DFT results

According to r2SCAN, a (001)-oriented surface of CsK$_2$B$_6$O$_{10}$Br (space group Cm) (remark: may be polar) has a surface energy of 0.57 J/m2.

At the r2SCAN level, Mg$_2$Co$_5$SiB$_2$ (space group P4/mbm) shows a calculated band gap of 0.00 eV.

According to r2SCAN+rVV10, NdTeF (space group P4/nmm) has a volume of 22.1 Å³/atom.

At the r2SCAN level, K$_2$Zn$_{13}$S$_{14}$ (potassium zinc sulfide) (space group P$\bar{4}$m2) shows a calculated band gap of 2.40 eV.